TiAu4Zn3 (space group I4/mmm) by SevenNet-l3i5 (machine-learned potential) => maximum phonon frequency at Γ (simulation cell) 234.1 cm⁻¹
CoMoTi3V3 (space group Fmmm, no. 69) by MACE-MPA-0 (machine-learned potential) => maximum phonon frequency at Γ (simulation cell) 281.9 cm⁻¹, configurational energy (R-3 ordering taken as zero) 5.718 meV atom⁻¹
Co3Cu6TiZr2 (space group Cmmm, no. 65) by SevenNet-l3i5 (machine-learned potential) => maximum phonon frequency at Γ (simulation cell) 256.5 cm⁻¹, configurational energy (Fmmm ordering taken as zero) 0.500 meV atom⁻¹
Hf2MnCdC (space group P4/mmm) by GAM => maximum phonon frequency at Γ (simulation cell) 762.0 cm⁻¹
AlAu3NiPd3 (space group Ama2, no. 40) by SevenNet-0 (machine-learned potential) (remark: doubtful: it relaxed to a cell whose proportions differ from the given one's by over 8%) => maximum phonon frequency at Γ (simulation cell) 230.7 cm⁻¹, configurational energy (C2/c ordering taken as zero) -8.152 meV atom⁻¹
Ir2Pd3RuSi3 (space group Cm, no. 8) by PET-OMat-S (machine-learned potential) => maximum phonon frequency at Γ (simulation cell) 399.6 cm⁻¹, configurational energy (Amm2 ordering taken as zero) 2.444 meV atom⁻¹
GeHf2SiV2 (space group Cmmm, no. 65) by MACE-MPA-0 (machine-learned potential) => maximum phonon frequency at Γ (simulation cell) 348.2 cm⁻¹, configurational energy (Cmcm ordering taken as zero) -2.286 meV atom⁻¹
O4SiSn (space group P4_122, no. 91) by rigid-ion Morse (force field) => maximum phonon frequency at Γ (simulation cell) 1030 cm⁻¹, configurational energy (F-43m ordering taken as zero) 36.74 meV atom⁻¹
Ag2HgSeSiTe3 (space group Cm, no. 8), Cm ordering, 50% unlike pairs by MACE-MPA-0 (machine-learned potential) (remark: doubtful: it relaxed to a cell whose proportions differ from the given one's by over 8%) => maximum phonon frequency at Γ (simulation cell) 306.2 cm⁻¹, total energy minus that of the Cm configuration in which 67% of pairs are unlike 69.83 meV atom⁻¹
Ag2CdS2Se2Sn (space group Aem2, no. 39) by PET-MAD-S 1.6 (machine-learned potential) => maximum phonon frequency at Γ (simulation cell) 313.6 cm⁻¹, configurational energy (Fmm2 ordering taken as zero) 84.67 meV atom⁻¹
Zr3Pd3Al2Ga (space group Ama2) by SevenNet-l3i5 (machine-learned potential) (remark: doubtful: it relaxed to a cell whose proportions differ from the given one's by over 8%) => maximum phonon frequency at Γ (simulation cell) 284.7 cm⁻¹, total energy minus that of the Amm2 configuration in which 33% of pairs are unlike 0.598 meV atom⁻¹
MnO (space group R-3m), -2.4% biaxial strain in the (0001) plane by PBEsol => maximum phonon frequency at Γ (simulation cell) 441.1 cm⁻¹, maximum spin magnetic moment on a single atom 3.959 μ_B, total energy per atom referenced to zero strain 10.48 meV atom⁻¹ [experiment: unstrained MnO (AF rB1 (rhombohedrally distorted B1), R-3m): ordered moment = 4.45 μB (for Mn)]
Cs2SnBrCl3I2 (space group Amm2) by PET-OMat-S (machine-learned potential) => maximum phonon frequency at Γ (simulation cell) 266.8 cm⁻¹, configurational energy (Fmm2 ordering taken as zero) 3.434 meV atom⁻¹
AuCu3-type YTl3 (space group Pm-3m) by MACE-MPA-0 (machine-learned potential) => maximum phonon frequency at Γ (simulation cell) 109.5 cm⁻¹
AgAuNa2Te2 (space group Ama2, no. 40) by PET-OMat-S (machine-learned potential) => maximum phonon frequency at Γ (simulation cell) 153.8 cm⁻¹, configurational energy (P-6m2 ordering taken as zero) 3.350 meV atom⁻¹
Cu4ScZr3 (space group I4/mmm, no. 139), I4/mmm ordering, 50% unlike pairs by PET-OMat-S (machine-learned potential) => maximum phonon frequency at Γ (simulation cell) 226.9 cm⁻¹, configurational energy (P4/mmm ordering taken as zero) 4.287 meV atom⁻¹
BaMnO4Pb (space group I4mm, no. 107) by PET-OMat-S (machine-learned potential) => maximum phonon frequency at Γ (simulation cell) 525.6 cm⁻¹
AlCu5Mn (space group P4/mmm, no. 123) by SevenNet-l3i5 (machine-learned potential) (remark: not the ground state) => maximum phonon frequency at Γ (simulation cell) 341.4 cm⁻¹
As2BrCa4H (space group R3m, no. 160), R3m ordering, 30% unlike pairs by PET-OMat-S (machine-learned potential) => maximum phonon frequency at Γ (simulation cell) 614.9 cm⁻¹
Ag2AsS3SeZn (space group Cc, no. 9) by PET-OMAD-S (machine-learned potential) => maximum phonon frequency at Γ (simulation cell) 343.0 cm⁻¹, configurational energy (P1 ordering taken as zero) 1.230 meV atom⁻¹
Hf2Nb4ScZr (space group Cm, no. 8) by PET-OMAD-S (machine-learned potential) => maximum phonon frequency at Γ (simulation cell) 210.5 cm⁻¹, total energy minus that of the Cmm2 configuration in which 0% of pairs are unlike 0.182 meV atom⁻¹
cubic Al3Pu, biaxial ε∥ = +4.5%, (001) plane by MACE-MPA-0 (machine-learned potential) => maximum phonon frequency at Γ (simulation cell) 219.7 cm⁻¹, total energy per atom referenced to zero strain 33.76 meV atom⁻¹, average in-plane stress (σxx + σyy)/2 (tensile > 0) 5.559 GPa
P (space group Pa-3, no. 205) by r2SCAN+D3(BJ) => maximum phonon frequency at Γ (simulation cell) 793.8 cm⁻¹
LuGa3 (space group Pm-3m) by MACE-MPA-0 (machine-learned potential) => maximum phonon frequency at Γ (simulation cell) 172.7 cm⁻¹